DFT results

CuZn2F6 (space group P4_2/mnm, no. 136) by HSE06 hybrid DFT → calculated smallest valence-to-conduction band separation at the same k-point 4.43 eV
YAgAu3 (space group P21/m) by r2SCAN meta-GGA → volume-normalized absorption cross section of a small nanosphere in water (400–700 nm) 24 μm²/μm³, volume-normalized absorption cross section of a small nanosphere in water (700–1350 nm) 4.8 μm²/μm³
Ca3Mn2V3O12 (space group Ia-3d, no. 230) by r2SCAN+U → site-resolved magnetic moment (Mn) 4.12 μB, site-resolved magnetic moment (V) 0.43 μB
RbSbF6 (space group R-3, no. 148) by r2SCAN meta-GGA → C15 -0.4 GPa
Rb6AuI2Cl3 (space group C2/m) by r2SCAN+rVV10 → main component Vzz of the EFG tensor at I 3.41 ×10²¹ V/m², EFG asymmetry parameter η at the I site 0.44, I quadrupolar coupling magnitude 56.7 MHz, highest pure quadrupole resonance frequency of iodine 16.4 MHz
SrCa2MgRh (space group P4/mmm, no. 123) by r2SCAN meta-GGA → net magnetization 0.13 μ_B/atom
Cs8I4Cl3F (space group R-3m, no. 166) by r2SCAN+rVV10 → formation energy relative to the convex hull 73 meV atom⁻¹, cohesive energy per atom 3.13 eV per atom, crystal density 3.84 g/cc, ΔEf with SOC -2.065 eV per atom
Ba2NpS6 (space group P42/nmc) by r2SCAN+rVV10 → number of electrons in occupied 5p states per Ba atom 6.0, Ba 5p-band center vs. VBM (occupied states) -12.57 eV, number of electrons in occupied 6d states per Np atom 2.5, number of electrons in occupied 5f states per Np atom 4.0, Np 5f-band center vs. VBM (occupied states) -0.91 eV, number of electrons in occupied 3p states per S atom 4.7
CuMn5Se8 (space group F-43m) by r2SCAN meta-GGA → mean atomic volume 21.4 Å3/atom
BaRh2Sn3 (space group Cmcm, no. 63) by r2SCAN meta-GGA → number of electrons in occupied 5p states per Ba atom 6.0, barycentre of the filled part of the Ba 5p band referenced to the Fermi energy -14.16 eV, number of electrons in occupied 4d states per Rh atom 8.5, barycentre of the filled part of the Rh 4d band referenced to the Fermi energy -2.64 eV, number of electrons in occupied 5s states per Sn atom 1.4, barycentre of the filled part of the Sn 5s band referenced to the Fermi energy -8.09 eV
Y3Ru2Ag (space group P4/mmm, no. 123) by r2SCAN meta-GGA → worst-axis ρ0λ 24.2 ×10⁻¹⁶ Ω m²
Na2SrCeCl8 (space group P2/m, no. 10) by r2SCAN+rVV10 → ⟨V_Bader⟩(Na) 9.4 Å³, ⟨V_Bader⟩(Sr) 19.3 Å³, ⟨V_Bader⟩(Ce) 17.6 Å³, ⟨V_Bader⟩(Cl) 35.5 Å³